According to r2SCAN+U, PuFr2I6 (Fm-3m, No. 225) has a per-atom electron population of the occupied Pu(6d) states of 2.5, a per-atom electron population of the occupied Pu(5f) states of 5.0, a Pu 5f-band center vs. VBM (occupied states) of -1.90 eV, a per-atom electron population of the occupied I(5p) states of 5.3 and an I 5p-band center vs. VBM (occupied states) of -1.15 eV. At the r2SCAN+U level, Sr2NpHfO6 (C2/m) shows a per-atom electron population of the occupied Np(6d) states of 1.5, a Np 6d-band center vs. VBM (occupied states) of -4.04 eV, a per-atom electron population of the occupied Np(5f) states of 3.8, a Np 5f-band center vs. VBM (occupied states) of -0.87 eV, a per-atom electron population of the occupied Hf(5d) states of 1.8 and a Hf 5d-band center vs. VBM (occupied states) of -4.20 eV. At the r2SCAN+U level, CuMg2Ta2O8 (C2/c) shows a per-atom electron population of the occupied Cu(3d) states of 9.1, a Cu 3d-band center vs. VBM (occupied states) of -3.18 eV, a per-atom electron population of the occupied Ta(5d) states of 2.3, a Ta 5d-band center vs. VBM (occupied states) of -3.83 eV, a per-atom electron population of the occupied O(2p) states of 5.1 and an O 2p-band center vs. VBM (occupied states) of -2.54 eV. At the r2SCAN+U level, WV2O6 (P42/mnm, No. 136) shows a per-atom electron population of the occupied V(3d) states of 3.1, a V 3d-band center vs. VBM (occupied states) of -2.30 eV, a per-atom electron population of the occupied W(5d) states of 2.9, a W 5d-band center vs. VBM (occupied states) of -6.12 eV, a per-atom electron population of the occupied O(2p) states of 4.9 and an O 2p-band center vs. VBM (occupied states) of -4.41 eV. At the r2SCAN+rVV10 level, BaSe2F10 (C2/c, No. 15) shows a per-atom electron population of the occupied Ba(5p) states of 6.0, a Ba 5p-band center vs. VBM (occupied states) of -9.42 eV, a per-atom electron population of the occupied Se(4p) states of 1.7, a Se 4p-band center vs. VBM (occupied states) of -5.38 eV, a per-atom electron population of the occupied F(2p) states of 5.5 and a F 2p-band center vs. VBM (occupied states) of -2.79 eV. According to r2SCAN+rVV10, CdCs3I5 (Pnma, No. 62) has a per-atom electron population of the occupied Cs(5p) states of 6.0, a Cs 5p-band center vs. VBM (occupied states) of -7.34 eV, a per-atom electron population of the occupied Cd(4d) states of 10, a Cd 4d-band center vs. VBM (occupied states) of -7.80 eV, a per-atom electron population of the occupied I(5p) states of 5.7 and an I 5p-band center vs. VBM (occupied states) of -1.06 eV. At the DFT (r2SCAN) level, AlFe2Y6 (Immm, No. 71) shows a per-atom electron population of the occupied Y(4d) states of 2.1, an occupied Y 4d band center relative to the Fermi level of -1.32 eV, a per-atom electron population of the occupied Fe(3d) states of 6.8, an occupied Fe 3d band center relative to the Fermi level of -2.18 eV, a per-atom electron population of the occupied Al(3p) states of 2.6 and an occupied Al 3p band center relative to the Fermi level of -1.53 eV. According to r2SCAN+U, CrCu3Tl2F12 (C2/m, No. 12) has a per-atom electron population of the occupied Tl(6s) states of 1.9, a Tl 6s-band center vs. VBM (occupied states) of -2.33 eV, a per-atom electron population of the occupied Tl(6p) states of 0.3, a Tl 6p-band center vs. VBM (occupied states) of -3.03 eV, a per-atom electron population of the occupied Cu(3d) states of 9.1 and a Cu 3d-band center vs. VBM (occupied states) of -2.79 eV. According to DFT (r2SCAN), SnRh2SrSb (P4/nmm, No. 129) has a per-atom electron population of the occupied Rh(4d) states of 8.6, an occupied Rh 4d band center relative to the Fermi level of -2.48 eV, a per-atom electron population of the occupied Sn(5s) states of 1.5, an occupied Sn 5s band center relative to the Fermi level of -7.86 eV, a per-atom electron population of the occupied Sn(5p) states of 2.8 and an occupied Sn 5p band center relative to the Fermi level of -2.99 eV. At the r2SCAN+U+rVV10 level, WK2OCl5 (I4mm, No. 107) shows a per-atom electron population of the occupied Cl(3p) states of 5.5 and a Cl 3p-band center vs. VBM (occupied states) of -2.19 eV. According to DFT (r2SCAN), Sn8Mg4Ba (I4/mmm, No. 139) has a per-atom electron population of the occupied Ba(5p) states of 6.0, an occupied Ba 5p band center relative to the Fermi level of -14.30 eV, a per-atom electron population of the occupied Sn(5s) states of 1.8, an occupied Sn 5s band center relative to the Fermi level of -6.94 eV, a per-atom electron population of the occupied Sn(5p) states of 2.9 and an occupied Sn 5p band center relative to the Fermi level of -3.00 eV. At the DFT (r2SCAN) level, K2B4O5(OH)4 (Pbcn) shows a per-atom electron population of the occupied K(3p) states of 6.0, a K 3p-band center vs. VBM (occupied states) of -10.99 eV, a per-atom electron population of the occupied H(1s) states of 0.4, a H 1s-band center vs. VBM (occupied states) of -6.21 eV, a per-atom electron population of the occupied B(2p) states of 1.1 and a B 2p-band center vs. VBM (occupied states) of -4.78 eV. According to DFT (r2SCAN), Sn3PtIrRhLa3 (P-6, No. 174) has a per-atom electron population of the occupied La(5d) states of 2.2, an occupied La 5d band center relative to the Fermi level of -2.54 eV, a per-atom electron population of the occupied La(4f) states of 0.2, an occupied La 4f band center relative to the Fermi level of -1.76 eV, a per-atom electron population of the occupied Rh(4d) states of 8.4 and an occupied Rh 4d band center relative to the Fermi level of -2.31 eV. According to r2SCAN+rVV10, RbPbCuBr4 (P21/m) has a per-atom electron population of the occupied Rb(4p) states of 6.0, a Rb 4p-band center vs. VBM (occupied states) of -10.89 eV, a per-atom electron population of the occupied Pb(6s) states of 2.0, a Pb 6s-band center vs. VBM (occupied states) of -7.80 eV, a per-atom electron population of the occupied Pb(6p) states of 1.4 and a per-atom electron population of the occupied Cu(3d) states of 9.8. At the DFT (r2SCAN) level, AlYO3 (Cmcm, No. 63) shows a per-atom electron population of the occupied Y(4d) states of 1.1, an Y 4d-band center vs. VBM (occupied states) of -2.46 eV, a per-atom electron population of the occupied Al(3p) states of 0.7, an Al 3p-band center vs. VBM (occupied states) of -3.18 eV, a per-atom electron population of the occupied O(2p) states of 5.1 and an O 2p-band center vs. VBM (occupied states) of -2.01 eV. At the DFT (r2SCAN) level, In2MoHf5 (I4/mmm, No. 139) shows a per-atom electron population of the occupied Hf(5d) states of 3.0, an occupied Hf 5d band center relative to the Fermi level of -1.62 eV, a per-atom electron population of the occupied Mo(4d) states of 5.3, an occupied Mo 4d band center relative to the Fermi level of -1.50 eV, a per-atom electron population of the occupied In(5s) states of 1.1 and an occupied In 5s band center relative to the Fermi level of -6.16 eV.